First-principles data

Formula & Space group & System & Method & Remark & Overall reaction energy per atom removed [eV] \\
\hline
AlF$_3$ bulk & R-3c & etch reaction AlF3(s) + 3 Hdmae(g) → Al(dmae)3(g) + 3 HF(g) (dmae = 2-dimethylaminoethoxide) & RPBE//r2SCAN+rVV10 & only r2SCAN+rVV10 has a lab check's verdict & 2.77 \\